Q: What does r²SCAN give for CuAt [F-43m]?
A: The total magnetic moment per atom is 0.00 μB/atom.

Q: What does r²SCAN give for Ni2Pt3 [No. 83]?
A: The relative gain in the moments on expanding the lattice by 1% in volume is 1.14 %.

Q: What does r²SCAN give for CaHg2Cl6 [P-31m]?
A: The elastic shear modulus is 7 GPa and the elastic modulus is 20 GPa.

Task: estimate the r²SCAN result for Co7Ge [Im-3m].
Answer: calculated electronic band gap 0.00 eV

Q: What does r²SCAN+rVV10 give for Cu3InAlBi3 [No. 2]?
A: The density ρ is 8.85 g/cm^3, the ΔE vs. competing phases is 37 meV/atom, the cohesive energy is 3.37 eV per atom and the D(E_F) is 0.29 per eV per atom.

Task: estimate the r²SCAN+D4 result for AgGa4GeSb3 [No. 215].
Answer: elastic shear modulus 31 GPa and elastic modulus 80 GPa

Experiment gives Ag3AuTe2 (I4132) a density of 9.22 g/cm³ (petzite, X-ray density).
Q: What does r²SCAN give for petzite (Ag3AuTe2)?
A: The density ρ is 9.00 g/cm^3, the ΔE vs. competing phases is 0 meV/atom and the cohesive energy is 2.86 eV per atom.

Q: What does r²SCAN give for Sr3MgPtO6 [No. 167]?
A: The elastic shear modulus is 67 GPa and the elastic modulus is 170 GPa.

Q: What does HSE06+D3 give for Sc2Ti3Sb2S12 [C2/m]?
A: The total magnetic moment per atom is 0.00 μB/atom.

Task: estimate the r²SCAN result for TiNiSi-type MnNiSi.
Answer: V/N 12.0 A^3/atom

Task: estimate the r²SCAN result for FeHf2ZrN5 [No. 8].
Answer: E_form -1.45 eV per atom

Q: What does r²SCAN+rVV10 give for Bi2GeSe4 [No. 166]?
A: The bulk modulus K is 38 GPa.

Task: estimate the r²SCAN+rVV10 result for In2GeSe5 [No. 20].
Answer: total magnetic moment per atom 0.00 μB/atom

Q: What does r²SCAN+U give for MnTeO3 [No. 62]?
A: The density ρ is 5.83 g/cm^3 and the ΔE vs. competing phases is 38 meV/atom.

Task: estimate the r²SCAN result for RuIrSn6 [No. 20].
Answer: density ρ 9.52 g/cm^3, ΔE vs. competing phases 71 meV/atom, cohesive energy 4.24 eV per atom and D(E_F) 0.43 per eV per atom

Task: estimate the GGA-PBEsol result for Mo3CrRh11Pt [No. 38] (remark: the magnetic order is undecided).
Answer: maximum magnetic moment on an individual atom 1.58 μ_B, magnetization 0.00 T, absolute DOS spin polarization at E_F 0.00 % and min(E_non-FM) − E_FM -2 meV per magnetic atom

Task: estimate the r²SCAN+D4 result for the (0001) facet of As2PoTe2 [No. 166].
Answer: ionisation energy 4.93 eV

Task: estimate the r²SCAN result for InTaO2 [No. 6].
Answer: calculated electronic band gap 0.00 eV

Task: estimate the PBEsol+DMFT at 600 K with a fixed double counting result for CoNiIr2 [No. 119] (double counting: fixed, bands: pbesol, kelvin: 600).
Answer: magnetic-ion contribution to the states at the poorer edge of the DMFT gap (0 if there is no gap or a wide band sets it) 0.00 %

Q: What does r²SCAN give for Li2Mn2GeO5 [Pnma]?
A: The density ρ is 4.08 g/cm^3, the ΔE vs. competing phases is 78 meV/atom and the cohesive energy is 4.75 eV per atom.

Task: estimate the r²SCAN result for Mn2CoZn [No. 221].
Answer: density ρ 7.46 g/cm^3, ΔE vs. competing phases 13 meV/atom, cohesive energy 3.34 eV per atom and D(E_F) 0.41 per eV per atom

Q: What does r²SCAN give for Ba3Cu2Ga [No. 12]?
A: The density ρ is 4.68 g/cm^3, the ΔE vs. competing phases is 32 meV/atom, the cohesive energy is 2.95 eV per atom and the D(E_F) is 0.63 per eV per atom.

Task: estimate the r²SCAN result for SrGa2GeN4 [Cmc21].
Answer: density ρ 5.68 g/cm^3, ΔE vs. competing phases 136 meV/atom and cohesive energy 4.37 eV per atom

Q: What does r²SCAN give for Mg4Si [No. 47]?
A: The density ρ is 1.88 g/cm^3, the ΔE vs. competing phases is 74 meV/atom, the cohesive energy is 2.35 eV per atom and the D(E_F) is 0.22 per eV per atom.